DFT results

1. MgTiN2 in P3m1: TASK (remark: doubtful) directionally averaged hole effective mass (harmonic mean) 0.520 mₑ
2. Hg2Zn3Te5 in I-4m2: Stillinger-Weber (force field) cell volume per atom 30.4 Å³/atom